Calculated properties

- aluminum nitride AlN, Hf_Al–Li_Al, charge 0, spin 1/2, about C1 symmetry, nucleus: Al with 4 N at 1.87 to 1.91 Å, 1.91 Å from the atom with the most spin: DD-PBE0 on HSE06 geometries (remark: the isotropic part lacks core polarization) isotropic ²⁷Al HFCC -24.1 MHz, axial part b of the aluminum-27 hyperfine interaction (A∥ = A_iso + 2b) 1.33 MHz
- wurtzite-type ZnO with sodium substituted on 16.7% and yttrium on 16.7% of the cation sites, stress-free, one quasi-random Zn32Na8Y8O48 cell: r²SCAN+rVV10 (remark: not checked against measurements) piezoelectrically stiffened longitudinal sound velocity along the c axis 5.52 km s⁻¹
- gas-phase abstraction Pt(acac)2 + CH₃ → Pt(CH₃C(O)CHC(CH₂)O)(acac) + CH₄, acac: acetylacetonate: ωB97X-D3(BJ) entropy of reaction at 298 K and 1 bar -0.8 J/(mol K), ΔZPE of reaction 4.7 kJ/mol
- 4H-CSi (No. 186), V_Si–Fᵢ, on the quasi-cubic site of Si, net spin 1 μB at charge -2 and 0 μB at charge -3: r²SCAN + one-dimensional multiphonon theory with HSE06 coupling (remark: such values missed their lab check badly, and real capture can be far faster) direct MPE electron capture cross section at 300 K (initial charge -2) 1.5e-20 cm²
- beta-N₄Si₃, Oᵢ–Oᵢ, net spin 0 μB at charge 0 and 1 μB at charge -1, in a metastable form at charge -1: HISS generalized coordinate change ΔQ, charge states 0/-1 2.43 amu^½ Å, ΔR_max between charge states 0 and -1 0.37 Å
- H adsorbed on clean Au(100), coverage 23.8 nm⁻², removal of one surface atom as AuH2(g), 1.34 nm² cell: rev-vdW-DF2//r²SCAN+rVV10 (remark: not checked against measurements; a rebuilt layer, which a real surface needn't reach; an upper bound) lowest-energy removal cost among the sites examined, any ligands taken off the surface 2.37 eV
- a-InGaZnO (In:Ga:Zn = 5:1:3), O atom (neighbours In at 2.06 Å (which has 4 O), In at 2.21 Å (6 O), In at 2.24 Å (5 O), In at 2.25 Å (6 O); 2.52 Å from the defect) at an O vacancy (charge +2; the missing O was bonded to 3 In and 1 Zn; nearest metals Zn at 2.2 Å, In at 2.4 Å, In at 2.5 Å, In at 2.6 Å and In at 3.0 Å), 1 eV broadening, energy scale calibrated to ZnO's measured peak: r²SCAN with a full core hole (remark: such values missed their lab check; a learned potential made the glass) onset energy of the oxygen K-edge NEXAFS spectrum at the 0.25 Mb level 531.38 eV, centroid energy of the O K-edge absorption spectrum between 528 and 548 eV 538.44 eV, oxygen K-edge absorption peak energy (1st of 4 peaks) 533.1 eV, energy of the 2nd of 4 maxima in the oxygen K-edge X-ray absorption spectrum 537.6 eV, O K-edge XANES peak position (peak 3 of 4) 540.6 eV, location of the 4th of 4 maxima in the O K-edge absorption cross-section 546.5 eV
- near-interface O dangling bond back-bonded to two Al for amorphous Al₂O₃ on monolayer MoS₂, 1.6 Å into the amorphous Al2O3 from interface 1, total charge 0, reaction: O-H + H′2 → O-H′ + HH′: r²SCAN+rVV10 (remark: one path at one site in one model; an end point may not be fully relaxed; the path dips below its start; not checked against measurements) E(initial) w.r.t. isolated passivated site (q = 0) + gas-phase H₂ -0.13 eV
- gas-phase DI process e⁻ + CHF₂CF₂CHF₂ → 2e⁻ + CHF₂CF₂⁺ + CHF₂, parent molecule: 1,1,2,2,3,3-hexafluoropropane: CCSD(T)//ωB97X-D3(BJ) 0 K thermochemical limit for the reaction 12.91 eV
- Zn monomer at a close-packed step on Nb(110): transition-state theory on RPBE with PBEsol's prefactor (remark: the same calculation in r2SCAN+rVV10 missed its lab check on barriers; the slab's magnetism may be an artefact) periphery-diffusion hopping rate per path along the foot of the step at 25 °C 7.5e+08 s⁻¹, periphery-diffusion hopping rate per path along the foot of the step at 100 °C 3.7e+09 s⁻¹, periphery-diffusion hopping rate per path along the foot of the step at 250 °C 2.3e+10 s⁻¹, periphery-diffusion hopping rate per path along the foot of the step at 400 °C 6.5e+10 s⁻¹
- hydroxylated monoclinic HfO2(-111), with 2.3 terminal OH, 2.3 bridging OH and 2.3 H2O per nm², surface O atom (bonded to H and Hf, and to Hf of the adsorbate; accepting an H bond from O; level with the adsorbate-free surface's top heavy atom) beside intact adsorbed HfCl4, coverage 0.76 per nm²: r²SCAN on r²SCAN+rVV10 geometries (remark: a bond of the surface opens) Bader atomic charge q(O) in the electronic ground state -1.34 e, O Bader charge (core-hole state, incl. hole charge) -0.84 e
- the aqueous cleavage of the Si-O bond of Si(OH)F2-OSiH3 (a cluster model of SiO2) by acid hydrolysis with H3O⁺, 2 further explicit waters, etchant at 1 mol/L, associative path: LC-ωPBE-D3(BJ)/SMD//B3LYP-D4 (remark: this method missed its lab check; probably too high, as the hydronium must stay beside the bond) Gibbs free energy of activation ΔG‡ at 25 °C for the greatest climb from the reactants or any previously reached minimum 75.2 kJ/mol, lg(k/s⁻¹) per bond from Eyring theory at 25 °C and c(etchant) = 1 mol/L -0.4
- a-InGaZnO₄ with interstitial O, at a site where it rests at charge 0 as a peroxide ion, with O bonded to Ga at 1.95 Å, Ga at 2.16 Å, and O bonded to Zn at 1.99 Å, Ga at 2.03 Å: hybrid DFT (HSE06) (remark: a learned potential made the glass; not checked against measurements, and a related check on crystals missed; a single hole may be bound too weakly; one site in one model; includes a lasting rearrangement of the glass) trap depth Ec − Et (2−/1−) 1.42 eV, trap level Et − Ev (2−/1−) 1.23 eV
- TiN(111), with a full layer of NH in the places of the next N, reaction N-H* + BCl3 → N-BCl2* + HCl (first ligand exchange), 0.93 nm² cell: transition-state theory on r²SCAN+rVV10 (remark: this method missed its lab check on barriers) log10 of the surface reaction rate constant in s⁻¹, starting from the adsorbed state, at 400 °C 8.2
- the reaction SiHCl2* → SiCl2* + H* on Ni/Si-terminated NiSi(010) (axes b < a < c): harmonic transition-state theory on optB88-vdW//rev-vdW-DF2 (remark: the same calculation in rev-vdW-DF2 missed its lab check on barriers) base-10 logarithm of the forward reaction rate constant in s⁻¹ at 200 °C 9.0, base-10 logarithm of the forward reaction rate constant in s⁻¹ at 300 °C 9.8, base-10 logarithm of the forward reaction rate constant in s⁻¹ at 400 °C 10.4, log10(k_rev/s⁻¹) at 300 °C, per site at unit coverages 4.2
- Si₂N₂O/Si(001), Si atom (bonded to 1 H at 1.48 Å, 2 N at 1.64 to 1.71 Å and 1 O at 1.77 Å; 2.3 Å from the defect's centre; 3.7 Å into the amorphous Si2N2O from the interface) at an N vacancy (charge +1; 2.7 Å into the amorphous Si2N2O from the interface) in a stack: HSE06 ΔSCF (remark: atoms' shifts narrowly missed their lab check; one small model of the interface; atoms move off their sites; the frozen core made Si's shifts 12% too large in test molecules; includes this model's interface dipole) Si 2p core-level binding-energy shift ΔEB from the average peak position inside the pristine silicon 3.43 eV